First-principles data

With EV93, we obtain for CoPdNi6Ge4 [P4mm, No. 99] (1 + 1 superlattice) a D(E) averaged from about 0.4 eV below to about 0.4 eV above E_F of 0.478 states/eV per atom.
With SOGGA, we obtain for CoSi [Pnma, No. 62] a D(E) averaged from about 0.4 eV below to about 0.4 eV above E_F of 0.543 states/eV per atom.
With r2SCAN-L, we obtain for CrB-type YGe a D(E) averaged from about 0.4 eV below to about 0.4 eV above E_F of 0.503 states/eV per atom.
With WC, we obtain for Ta2WAl [P4/mmm, No. 123] a D(E) averaged from about 0.4 eV below to about 0.4 eV above E_F of 0.591 states/eV per atom.
With LDA, we obtain for ZrNbGa [P4/nmm] a D(E) averaged from about 0.4 eV below to about 0.4 eV above E_F of 0.839 states/eV per atom.
With HSEsol, we obtain for MnCoZn2 [P4/mmm, No. 123] a D(E) averaged from about 0.4 eV below to about 0.4 eV above E_F of 0.242 states/eV per atom, a spin polarization ratio near the Fermi energy of -3.41 % and a maximum local spin moment of 3.905 μB.
Calculations on Ti4GaCuZn6 [P2/m] (1 + 1 superlattice) with PBEsol yield a D(E) averaged from about 0.4 eV below to about 0.4 eV above E_F of 0.758 states/eV per atom, a spin polarization ratio near the Fermi energy of -17.43 % and a maximum local spin moment of 0.882 μB.
Calculations on TiIr2 [C2/m, No. 12] with HSE06 yield a D(E) averaged from about 0.4 eV below to about 0.4 eV above E_F of 0.363 states/eV per atom.
With BEEF-vdW, we obtain for TiWCoCu [Pm] a D(E) averaged from about 0.4 eV below to about 0.4 eV above E_F of 0.793 states/eV per atom and a spin polarization ratio near the Fermi energy of -5.24 %.
With HSE06, we obtain for TaTi [P-3m1, No. 164] (2 + 2 superlattice) a D(E) averaged from about 0.4 eV below to about 0.4 eV above E_F of 0.978 states/eV per atom.
Calculations on TmCd3 [Pm-3m, No. 221] with PBEsol yield a D(E) averaged from about 0.4 eV below to about 0.4 eV above E_F of 2.397 states/eV per atom, a spin polarization ratio near the Fermi energy of -74.09 % and a maximum local spin moment of 1.276 μB.
With optB88-vdW, we obtain for SrPd2Ga [Pmmn, No. 59] a D(E) averaged from about 0.4 eV below to about 0.4 eV above E_F of 0.344 states/eV per atom.